PbGe (P6_3mc, no. 186), in the SnGe lattice
functional: DFT (PBEsol)
theoretical energy band gap: 0.00 eV

Zn2SSe (R3m)
functional: HSE06 hybrid DFT
theoretical energy band gap: 2.49 eV

Al4Te2SeS (P3m1), on the lattice of Ga4Te2SeS
functional: SCAN
theoretical smallest direct gap: 1.407 eV

Cu2TlSe2 (I4/mmm), -1.2% biaxial strain in the (100) plane
functional: DFT (PBEsol)
electronic density of states near the Fermi level (within about 0.2 eV): 0.459 states/eV per atom
strain-induced change in total energy: 1.549 meV atom⁻¹
mean biaxial stress (tension positive): -0.919 GPa

Ag3CuCl4 (R-3m, no. 166)
functional: GFN1-xTB (tight binding)
softest optical mode frequency at q = 0 (negative if unstable): 45.02 cm^-1

ordered CuCl0.5Br0.5 (P3m1, no. 156)
functional: DFT (PBEsol)
directionally averaged hole effective mass (harmonic mean): 0.545 m_0
VRH shear modulus G: 11.28 GPa
modulus of elasticity (Hill average): 31.75 GPa
stiffness matrix element C11: 70.95 GPa
stiffness matrix element C12: 49.72 GPa

ordered MnPS1.5Se1.5 (R3, no. 146), under biaxial strain of +1% in the (0001) plane, other dimensions fixed
functional: HSE06 hybrid DFT
net magnetic moment μ: 0.00 μB/atom

ordered AlSe0.625S0.375 (Cm, no. 8)
functional: r2SCAN+D3(BJ)
remark: doubtful
electron effective mass: 0.50 m_0

Ge2MoCrTe6, sheet, -1% biaxial strain in its plane
functional: DFT-LDA
electronic density of states near the Fermi level (within about 0.2 eV): 0.398 states/eV per atom
spin polarisation in the vicinity of the Fermi level: 24.31 %
maximum local spin moment: 2.882 μ_B

MgAl2S2Se2 (I41md)
functional: DFT-LDA
electron effective mass: 0.37 m_0

ordered Zr0.75Hf0.25O2 (Amm2, no. 38), (001) plane strained biaxially by -1.5%
functional: MACE-MPA-0+D3(BJ) (machine-learned potential)
strain-induced change in total energy: 8.836 meV atom⁻¹
mean biaxial stress (tension positive): -8.423 GPa

AgAuB2C2 (P-3m1, no. 164), (0001) plane strained biaxially by -3%
functional: DFT-LDA
electronic density of states near the Fermi level (within about 0.2 eV): 0.250 states/eV per atom

InGa3N4 (Amm2), -1% biaxial strain in the (010) plane
functional: GLLB-SC
electron effective mass: 0.13 m_0

In2AlP2Sb (Imm2, no. 44)
functional: SCAN
directionally averaged hole effective mass (harmonic mean): 0.147 m_0

AuPb2Si2 (Aea2, no. 41)
functional: SevenNet-0 (machine-learned potential)
remark: without LO-TO splitting
maximum zone-center phonon frequency (no LO-TO splitting): 389 cm^-1

cubic BaZrO3 (Pm-3m), on the lattice of PbZrO3
functional: DFT (PBEsol)
softest optical mode frequency at q = 0 (negative if unstable): 101.2 cm^-1
ε∞ (isotropic average): 4.937
long-wavelength index of refraction (isotropic average): 2.222
optical birefringence (extraordinary minus ordinary): 0.000
experimental value: unstrained BaZrO3 (Pm-3m): electronic permittivity 4